According to r2SCAN+U, PdNiY2O6 [P21/c] (at 600 K) has a cutoff frequency for 50% of the phonon heat transport of 70 cm-1 and a cutoff frequency for 90% of the phonon heat transport of 239 cm-1.